Computed values

According to r²SCAN, Ni5Pt2 (C2/c) has a resistivity times mean free path along worst axis of 11.5 ×10⁻¹⁶ Ω m² and a spin polarisation of current of 46 %.

According to r2SCAN+U, ferroferric oxide (Fe3O4) (Cmcm) has an electron effective mass of 12.00 m_e.